Simulation summary

Crystal & Space group & Case & Theory & Remark & Typical nearest-neighbor distance d(Re–Re) [Å] & Typical d$_{NN}$(Re→Al) [Å] & Typical nearest-neighbor distance d(Al–Al) [Å] \\
\hline
ReAl$_{6}$ & Cmcm, No. 63 & Re lattice sites left vacant at random, concentration 43% on the rhenium sublattice, 6.1 per 100 sites overall & PBEsol & the perfect host distorts too & 4.50 & 2.52 & 2.69 \\